When an adsorbed W monomer on Cu(100) stretched biaxially by 3% is calculated with r²SCAN+rVV10 (remark: the adatom is metastable, as it's lower once it enters or rearranges the surface; functionals disagree on its spin), the d(ad–Cu), shortest, most stable site is 2.48 Å, the Δz from the clean surface's topmost atom, at the most stable binding site is 1.59 Å, the Bader charge at the lowest-energy site is 0.26 e and the absolute Hirshfeld spin moment of the adatom at its most stable site is 3.13 Bohr magnetons.